First-principles data

r²SCAN with HSE06 band edges run on Ga3AlP4 (#215), Sr substituting for Ga, ordered phase of the alloy (remark: this method missed its lab check) finished: lowest stable charge = -1 e
r²SCAN+rVV10 run on α-quartz SiO2(0001) with a geminal silanol density of 9.7 nm⁻², gain peak (mostly the O-H stretch of hydrogen-bonded OH bonded to Si; the higher in wavenumber of 2 such) in the infrared difference spectrum (after less before, reacting groups only, field normal to the surface, 20 cm-1 line width) of the step O-H* + SiMe3(NMe2) → O-SiMe3* + HNMe2, simulation cell of 1.4 nm² (remark: such values missed their lab check in r2SCAN+rVV10; the product may have lower forms) finished: harmonic wavenumber = 3511 cm-1
LC-ωPBE-D3(BJ)/SMD//B3LYP-D4 run on Al(OH)2(H2O)–AsH2 + H2O (aqueous Al–As cleavage, AlAs cluster model), hydrolyzed in pure water, 3 more waters included explicitly (remark: this method missed its lab check; the metal has fewer neighbors than in many solids, so may react far more easily than its film; the metal may hold too few waters; ωB97M-V's barriers on metals are below measured ones) finished: Gibbs energy barrier at 25 °C (largest rise from the reactants or any minimum reached first) = 44.8 kJ/mol, log10 of the Eyring rate per bond in s⁻¹ (25 °C, in pure water) = 4.9
optB86b-vdW on r²SCAN geometries run on dimolybdenum carbide (Mo2C) (#60), Zr diffusion via vacancies, replacing molybdenum, paired with a molybdenum vacancy, with a < c < b (remark: not checked against measurements) finished: solute-vacancy binding energy (positive if they attract) = 0.05 eV
RPBE run on Si-segregated Ru(0001)/TiN(001) coincidence interface, one solute per 1.01 nm² of interface, lattice-matched at 16:11 surface cells with a 4.3° twist, mismatch strain of 3.1% and -0.2% taken up by TiN (remark: the same calculation in r2SCAN missed its lab check; an idealized interface, with no sites tried inside the TiN) finished: Rice-Wang change in the work of separation per solute atom (negative if embrittling) (solute on the TiN fracture surface) = 2.35 eV
r²SCAN+rVV10 run on zb-AlN with 4.17% P on the anion sublattice, unstrained Al48P2N46 supercell finished: mean Bader charge of Al = 2.48 e, mean Bader charge of N = -2.49 e, mean Bader charge of P = -2.35 e
r²SCAN+rVV10 on rescaled r²SCAN geometries run on AuAl2 (Fm-3m), interstitial S, S takes a site of Au and pushes that atom out, under 1 bar each of H2S and H2, if no compound forms (remark: not checked against measurements; the lowest interstitial has a host atom off its site, which may take a high barrier to reach; in the undisturbed crystal it would dissolve less, bind to vacancies more strongly and perhaps move faster) finished: log10 of the solubility in S atoms per host atom (100 °C) = -24.4, log10 of the solubility in S atoms per host atom (400 °C) = -14.3, log10 of the solubility in S atoms per host atom (800 °C) = -9.5
transition-state theory with Eckart tunneling on ωB97M-V//ωB97X-D3(BJ) run on gas-phase ligand exchange Ru(CH3)Cp(CO)2 + AlCl3 → RuCpCl(CO)2 + Al(CH3)Cl2 (remark: not checked against measurements) finished: log10 of the rate constant in cm³ molecule⁻¹ s⁻¹ (100 °C, high-pressure limit) = -19.1, log10 of the rate constant in cm³ molecule⁻¹ s⁻¹ (200 °C, high-pressure limit) = -18.3, log10 of the rate constant in cm³ molecule⁻¹ s⁻¹ (300 °C, high-pressure limit) = -17.7, log10 of the rate constant in cm³ molecule⁻¹ s⁻¹ (400 °C, high-pressure limit) = -17.3
PBEsol on HSE06 geometries run on hexagonal La2O3 (P-3m1), N on O's site next to a vacancy of La, charge -3, spin 1/2, on the O site with 6 La at a mean 2.73 Å, about C1 symmetry, nucleus: La with 6 O at 2.28 to 2.84 Å and 1 N at 2.73 Å, 2.73 Å from the atom with the most spin, mean of 2 alike (remark: the isotropic part lacks core polarization) finished: isotropic ¹³⁹La hyperfine coupling a = -16.7 MHz, axial ¹³⁹La hyperfine coupling b (A∥ = a + 2b) = 3.11 MHz
optB88-vdW//rev-vdW-DF2 run on reaction Ru(acac)2(CO)2* → Ru(acac)(CO)2* + acac* on Al-terminated RuAl(100) precovered with 22.3 Ru per nm², 1.61 nm² cell, acac: acetylacetonate (remark: the same calculation in rev-vdW-DF2 missed its lab check on clean surfaces' barriers; the program warned about an electronic state; the search may have missed a lower arrangement of the layer; the clean surface was searched harder than the layer; DFT didn't follow the whole path; it binds differently on the clean surface) finished: energy of the transition state less that on the clean surface, both relative to the gas = -0.79 eV
r2SCAN run on HZO (HfZrO4) (#7), La substituting for Hf, spin magnetic moments of 3 and 2 μB in charge states +2 and +1, respectively (remark: the same atoms are lower as another defect; the spin is unsure; one charge would lose its carrier to a band; the host itself traps this carrier about as well; this method missed its lab check) finished: transition level above valence band (+2/+1) = -0.26 eV, transition level below conduction band (+2/+1) = 4.72 eV
ωB97X-D3(BJ) run on the gas-phase protolysis SiH2I2 + (CH3)3CNH2 → SiH2INHC(CH3)3 + HI finished: activation entropy at 298 K and 1 bar (from separated reactants, singlet path) = -178.1 J/(mol K), zero-point contribution to the activation enthalpy (from separated reactants, singlet path) = -8.9 kJ/mol
LDA on r²SCAN+rVV10 geometries run on a free-standing (-111) film of 6 cation layers cut from monoclinic (P21/c) ZrO2, bare, doped with 1 Be for Zr and 1 O vacancy per 44 Å² cell, dopants in the outermost cation layer (remark: the same calculation in r2SCAN+rVV10 missed its lab check) finished: segregation energy from the film's middle (negative if favorable) = -2.035 eV per Be
r²SCAN with half a core hole run on amorphous Ga2O3, O atom (neighbours Ga at 1.76 Å (which has 4 O), Ga at 1.78 Å (4 O)), quenched sample no. 5, free of defects, convolved with a 1 eV broadening function, energies calibrated on the observed peak of ZnO (remark: not checked against measurements; a learned potential made the glass) finished: peak cross-section of the O K-edge absorption (1st of 2 peaks) = 1.14 Mb, peak cross-section of the O K-edge absorption (2nd of 2 peaks) = 0.62 Mb
LAK on r²SCAN geometries run on Zn2SnO4 (P4122) with Ga on 12.5% of the Zn sites (3.1×10²¹ cm⁻³), periodic array of neutral dopants, site beside 6 O, at the undoped r2SCAN lattice, site symmetry 2, no spin-orbit coupling (remark: not checked against measurements; another form is close in energy, and other methods may prefer it) finished: Fermi level above the conduction band edge = 1.909 eV
PBEsol on r²SCAN geometries run on HfB2 (P6/mmm), dissolved Ir, rich limits set by the pure elements or spontaneous vacancies, ignoring other compounds (remark: the same calculation in r2SCAN missed its lab check; may not be converged with the cell's size; this route is in doubt) finished: equilibrium activation energy of diffusion by Hf vacancies, from its most stable site (Hf-rich) = 11.89 eV, equilibrium activation energy of diffusion by Hf vacancies, from its most stable site (B-rich) = 6.48 eV